Computed values

amorphous HfO$_{2}$ slab terminated by 6.7 F per nm², (cyclopentadienyl)tris(dimethylamido)hafnium adsorbed, 1.19 nm² periodic slab, gas held at 10 Pa by transition-state theory on optB88-vdW//r2SCAN+rVV10 (remark: not checked against measurements; one patch of a glass that a learned potential made; the slab has a lower form) → log10 θ$_{eq}$ of the intact molecule at 250 °C, neglecting reactions -0.1